DFT results

HSE06 ΔSCF on r²SCAN+rVV10 geometries run on F/AlN(0001) at θ = 0.75 F per surface Al, surface Al atom (bonded to 3 N, and to F of the adsorbate; 4.4 Å below the adsorbate-free surface's top heavy atom) beside reacted CF2 (split into C (on Al and N) and 2 × F (on Al)), at a coverage of 1.00/nm² (remark: its lab check passed, but had no case like this; the slab has an unscreened polarization field; the slab's own field lowers the top's lines by roughly 0.55 eV against the substrate's; other products may be lower) finished: aluminum 2p3/2 core-electron binding energy shift (ΔCEBE) from the same level in the substrate = 0.72 eV
HSE06-D3(BJ)//r²SCAN+rVV10 run on a-SiO2 slab with a surface OH concentration of 4.1 per nm², reaction O-H* + O-Sn(OMe)3* → (O)2Sn(OMe)2* + MeOH (later ligand exchange; following O-H* + Sn(OMe)4 → O-Sn(OMe)3* + MeOH; the grafted Sn is bonded to one O and one OH of the surface), simulation cell of area 1.45 nm² (remark: one patch of a glass that a learned potential made) finished: slab ε_LUMO referenced to the vacuum level (after the step, any evolved gas removed) = -2.43 eV
HSE06 on r²SCAN geometries run on amorphous gallium zinc oxide with an atomic Ga:Zn ratio of 5:1, O atom (bonded to 4 Ga; 3.88 Å from the defect) at an O vacancy holding two H (charge 0; as two H on metals; the missing O was bonded to 3 Ga; nearest metals Ga at 1.8 Å, Ga at 2.1 Å, Ga at 2.2 Å, Ga at 3.1 Å and Zn at 3.4 Å) (remark: such values missed their lab check; a learned potential made the glass) finished: ¹⁷O quadrupole coupling C_Q (eQV_zz/h) = -1.64 MHz
DFT-r2SCAN run on oxygen interstitial at the Σ75 asymmetric grain boundary (3 -4 0)/(2 -11 10) in face-centered cubic iridium, misorientation angle 52.2°, rank 120 among 132 sites, lowest MLIP energy first, solute density 0.9 nm⁻² finished: nearest-neighbour O–Ir spacing (minimum) = 2.00 Å, Bader charge on the oxygen solute = -0.94 e, Voronoi polyhedron volume of the O impurity = 12.0 Å^3
DFT-HSE06 run on V_O + H near the interface of a-ZrO2 on a-Al2O3, z = 5.4 Å into amorphous ZrO2, with z = 0 at interface 1 (remark: one site in one model; not checked against measurements) finished: energy required to remove the H atom to a free neutral atom at fixed defect charge +1 = 3.35 eV
r²SCAN on r²SCAN+rVV10 geometries run on 4-cation-layer rutile (P42/mnm) SnO2(110) slab in vacuum, 2×1 slab model with a 43 Å² cross section, 2 NH3 added to each of its two faces (remark: not checked against measurements; sensitive to the arrangement of H) finished: magnitude of the vacuum potential step across the slab = 0.00 eV
LAK on r²SCAN geometries run on amorphous form of In2O3, O atom (bonded to 3 In at 2.07 to 2.23 Å) (the lower in coupling of 2 such), undefected host, quenched structure no. 6 (remark: such values missed their lab check; a learned potential made the glass) finished: ¹⁷O quadrupole coupling C_Q (eQV_zz/h) = 4.09 MHz
DD-r²SCAN run on 4H-silicon carbide, F_C–Si_C pair, most stable configuration of each charge state (remark: not checked against measurements) finished: relaxation volume at charge +3, Fermi level at the top of the valence band = 20.5 Å^3, trace of the relaxation volume tensor for q = +3, E_F at the CBM = 21.9 Å^3, dE_f/dε_∥ ((001) biaxial strain, tension positive, charge state +3, E_F = E_VBM) = -613 meV/%, strain derivative of the defect formation energy for uniaxial stress along [100] (tensile strain positive), charge state +3, E_F at the VBM, minimum over defect orientations = -299 meV/%, max ∂E_form/∂ε for [100] uniaxial stress, tension positive, maximum taken over orientations, charge state q = +3, ε_F = VBM = -174 meV/%
r²SCAN+rVV10 run on clean GaAs(001)(2×4)-β2, neutral Cd atom on Ga's site, surface supercell of 2.55 nm² (remark: this method missed its lab check; a carrier lies partly on the slab's underside; may include the trapping of the dopant's carrier) finished: segregation energy from the sixth atomic layer to the second atomic layer (a fourfold site), negative if favourable = -0.10 eV, E_seg (layer 6 → layer 2, threefold site), negative if favorable = -0.46 eV, E(layer 4) − E(layer 6) = -0.34 eV
RPBE run on regular Si-O bond near the interface of HfO2/nitrided SiO2 on Si(001), 1.4 Å into the amorphous SiO2 from interface 2, the first interface of SiO2 with HfO2, total charge 0, reaction: Si-O + H2 → Si-H + H-O (remark: one path at one site in one model; an end point may not be fully relaxed; the path dips below its start; the reactants have a lower arrangement; not checked against measurements) finished: initial-state energy relative to the isolated neutral site and gas-phase H2 = 0.44 eV
DFT-r2SCAN run on Cu in Fm-3m, Ge-O pair (Ge on Cu's site and interstitial O), 108-site supercell, 1.87 Å apart, sharing no host neighbours, O beside 5 Cu finished: nearest O–Cu separation = 2.01 Å
transition-state theory on r²SCAN+rVV10 run on (100) germanium with a 2×1 dimer reconstruction and every dimer atom singly Br-terminated, etch step (*Ge)2(*GeBr)GeBr + HF(g) → (*Ge)2GeBrF + *GeHBr (HF breaking the Ge-Ge dimer bond), in-plane cell area of 1.28 nm² (remark: this method missed its lab check on barriers) finished: log₁₀ of the barrier-crossing rate (s⁻¹ per free site) from the gas phase at 25 °C and 1 Torr = -21.8, log₁₀ of the barrier-crossing rate (s⁻¹ per free site) from the gas phase at 250 °C and 1 Torr = -11.2, log₁₀ of the barrier-crossing rate (s⁻¹ per free site) from the gas phase at 600 °C and 1 Torr = -5.5, log10 of the rate constant in s⁻¹ for passage from the adsorbed state through the TS at 25 °C = -16.7, log10 of the rate constant in s⁻¹ for passage from the adsorbed state through the TS at 250 °C = -4.1, log10 of the rate constant in s⁻¹ for passage from the adsorbed state through the TS at 600 °C = 2.6